CrSBr [Pmmn], sheet, 2 layers by DFT (LDA) => ionization energy 5.72 eV
ZrSnS4 [P2/m], sheet, 2 layers by optB88-vdW => ionization energy 6.81 eV
rhombohedral Mg5Ge [R32, no. 155], In incorporated on the Mg sublattice (InMg) (next to 3 Ge and 9 Mg), 1 of 20 replaced by SCAN (remark: doubtful) => density of states within about 0.4 eV of the Fermi level 0.431 states/eV per atom
tetragonal LaNaO2(110) surface [I41/amd, no. 141], 10.2 Å thick film by PBE+D3 => electron affinity 1.62 eV